Compound  Space group  Method  Energy change on carbon adsorption using the HSE06 hybrid functional with Grimme's D4 dispersion [eV]
aluminium antimonide(110)  F-43m  the study of adsorption in HSE06+D4 (starting from r²SCAN's structures)  4.13